When the first intermediate of aqueous H2O2-driven oxidation of the In-P bond of In(OH)2(H2O)-PH2, an InP cluster model (4 further explicit waters, etchant at 1 mol/L, multistep oxidation; at this point: with the bond whole and no new group other than water on the metal after the oxidant has split) is calculated with ωB97M-V/SMD//B3LYP-D4, the In–P(leaving group) Wiberg bond index is 0.68, the intrinsic atomic orbital (IAO) charge on the In center is 1.37 e and the intrinsic atomic orbital (IAO) charge of the departing phosphorus is 0.85 e.